Calculated properties

Crystal  Symmetry  Case  Theory  Magnetization M [μB/atom]  experiment
Pd3Fe  No. 12  in the Ni3Fe lattice  DFT (PBE)  0.92  unstrained Pd3Fe (phase not stated): saturation moment per atom 1.09 μB (atomically ordered, extrapolated to 0 K and infinite field, magnetic induction)